Within r2SCAN on r2SCAN+rVV10 geometries, an F atom (in C5HF4O2; bonded to C; one of 4 alike) of reacted hexafluoroacetylacetone (enol) (split into C5HF4O2 (on Ti), 2 × F (on Ti) and H (on Ti)) on Ti(0001) (clean surface) (θ = 0.84 nm⁻²) (remark: other products may be lower) is found to have a ground-state partial charge on F from Bader analysis of -0.67 e, a q_Bader(F) with the core hole (hole charge included) of 0.03 e, a Bader electrons gained by the adsorbate upon core-hole creation (overestimates the charge transfer) of 0.49 and a range of initial-state F 1s core-level shifts among like atoms (max − min) of 0.15 eV.
Within DFT-r2SCAN, a F interstitial defect in trigonal Ni₂Al₃ [P3̄m1] (lowest-energy site, F coordinated by 2 Al, host Ni atoms relaxed off their lattice sites) is found to have a net Bader charge of fluorine of -1.00 e and a volume of the F atom's Bader basin of 11.9 Å³.
Within DFT-r2SCAN, one F atom captured by the C monovacancy in hexagonal molybdenum monocarbide (MoC) [P6̄m2] (F with 6 Mo and 8 C neighbors) is found to have a net Bader charge of fluorine of -0.78 e and a volume of the F atom's Bader basin of 8.1 Å³.
Within DFT-r2SCAN, F on O's site next to Mg on Zr's site in monoclinic ZrO2 [P21/c] (charge -1, on the O site with 3 Zr at 2.05 to 2.16 Å, atom: F with 1 Mg at 2.17 Å, 2 Zr at 2.17 to 2.26 Å and 4 O at 2.57 to 2.78 Å, part of the defect) is found to have a ground-state q_Bader(F) of -0.82 e.
An F atom (in F5Mo; bonded to Mo, and to In of the surface; F-Mo 2.08 Å, F-surface In 2.12 Å) of reacted MoF6 (split into F5MoO (with O from the slab, on In) and F (on In)) on fluorinated bixbyite In2O3(111), with 3.4 bridging F per nm² (coverage 0.56 per nm²) was studied in r2SCAN on r2SCAN+rVV10 geometries (remark: other products may be lower), where its ground-state partial charge on F from Bader analysis equals -0.74 e, its q_Bader(F) with the core hole (hole charge included) equals -0.01 e and its Bader electrons gained by the adsorbate upon core-hole creation (overestimates the charge transfer) equals 0.30.
Within r2SCAN on r2SCAN+rVV10 geometries, an F atom (bonded to Hf of the surface) of reacted SF4 (split into F3S (with no bond to the surface) and F (on Hf)) on HfO₂(1̄11) (monoclinic, fluorinated, F coverage 18.3 nm⁻²) (θ = 0.76 nm⁻²) (remark: the surface is metastable, as it has a lower form; other products may be lower) is found to have a ground-state partial charge on F from Bader analysis of -0.69 e, a q_Bader(F) with the core hole (hole charge included) of 0.01 e and a Bader electrons gained by the adsorbate upon core-hole creation (overestimates the charge transfer) of 0.21.
Within r2SCAN on r2SCAN+rVV10 geometries, an F atom (bonded to Mo; one of 6 alike) of intact adsorbed MoF6 on bare InP(110) surface (θ = 0.68 nm⁻²) is found to have a ground-state partial charge on F from Bader analysis of -0.53 e and a range of initial-state F 1s core-level shifts among like atoms (max − min) of 0.44 eV.
A surface F atom (bonded to Al; level with the adsorbate-free surface's top heavy atom; one of 5 alike) beside intact adsorbed AlCl3 on AlN(0001), with three F for every four top Al atoms (coverage 1.00 per nm²) was studied in r2SCAN on r2SCAN+rVV10 geometries (remark: the slab has an unscreened polarization field; partly dissociated, with a bond stretched by over 18%; at best metastable, as a reacted form is lower; a bond of the surface opens), where its ground-state partial charge on F from Bader analysis equals -0.85 e, its q_Bader(F) with the core hole (hole charge included) equals 0.00 e and its range of initial-state F 1s core-level shifts among like atoms (max − min) equals 0.48 eV.
Within DFT-r2SCAN, one F atom captured by the B monovacancy in hexagonal zirconium diboride (ZrB₂) [P6/mmm] (F with 3 Zr and 4 B neighbors) is found to have a net Bader charge of fluorine of -0.84 e and a volume of the F atom's Bader basin of 7.9 Å³.
Within r2SCAN on r2SCAN+rVV10 geometries, an F atom (bonded to W, and to W of the surface; one of 3 alike) of intact adsorbed WF6 on bare W(110) (coverage 0.88 per nm²) (remark: at best metastable, as a reacted form is lower) is found to have a ground-state partial charge on F from Bader analysis of -0.71 e, a q_Bader(F) with the core hole (hole charge included) of -0.07 e and a Bader electrons gained by the adsorbate upon core-hole creation (overestimates the charge transfer) of 0.59.
Within r2SCAN on r2SCAN+rVV10 geometries, an F atom (in C5HF6O2; bonded to C; one of 6 alike) of reacted hexafluoroacetylacetone (enol) (split into C5HF6O2 (on N and Si) and H (on N)) on bare (0001) β-Si₃N₄ (θ = 0.67 nm⁻²) (remark: the surface is metastable, as it has a lower form; other products may be lower) is found to have a ground-state partial charge on F from Bader analysis of -0.66 e, a q_Bader(F) with the core hole (hole charge included) of 0.07 e, a Bader electrons gained by the adsorbate upon core-hole creation (overestimates the charge transfer) of 0.20 and a range of initial-state F 1s core-level shifts among like atoms (max − min) of 0.27 eV.